First-principles data

Calculations on the band of the O-H stretch of weakly hydrogen-bonded OH bonded to Si (one mode per cell) at the reacting site after the step O-H* + (O)2Hf(C5H5)(NMe2)* → (O)3Hf(C5H5)* + HNMe2 (earlier: HfCp(NMe2)3 binds at O-H and loses NMe2 as HNMe2, then the grafted group loses NMe2 as HNMe2 to another O-H) on a-SiO2 surface at a coverage of 4.1 OH/nm² (1.5 nm² cell) with DFT (PBEsol) (remark: not checked against measurements; one small patch, and a learned potential made the glass; the product may have lower forms) yield an infrared intensity (per cell, field normal to the surface) of 8.6 km/mol.